HSE06 gives monoclinic CaAuInGa (space group C2/m) (at 1.5 GPa) a calculated E_gap of 0.0 eV. PBEsol gives rhombohedral TiAlH6 (space group R-3) a calculated E_gap of 0.0 eV. HSE06 gives hexagonal Cu3Sn (space group P63/mmc) ((0001) plane strained biaxially by -1%) a calculated E_gap of 0.0 eV. When unstrained Cu3Sn (phase not stated) is measured, the band gap is 0 eV (a metal, no gap). HISS gives Ge2N2O (space group Cmc21) (-1% uniaxial strain along [010]) a calculated E_gap of 5.4 eV. r2SCAN predicts that Fe2Se3 (space group R-3c) (remark: doubtful) has a calculated E_gap of 0.0 eV. B3PW91 gives tetragonal B2AsN (space group P-4m2) a calculated E_gap of 1.2 eV. HSE06 predicts that M'-type gadolinium tantalate (applied [010]–[100] shear of +4.5%) has a calculated E_gap of 5.7 eV. CAM-B3LYP+SOC gives tetragonal YCuS2 (space group P-421m) a calculated E_gap of 5.1 eV.